## InGaZnO₄ quenched into the amorphous state at 270 K ps⁻¹, Zn atom (bonded to 4 O; 3.50 Å from the defect) at an O vacancy holding one H (charge +1; as H on metal; the missing O was bonded to 2 In and 1 Zn; nearest metals Zn at 1.9 Å, In at 2.1 Å, In at 2.3 Å, Ga at 3.2 Å and Ga at 3.3 Å)
LAK on r2SCAN geometries results
remark: such values missed their lab check; a learned potential made the glass
nuclear quadrupole coupling constant C_Q of ⁶⁷Zn: 31.9 MHz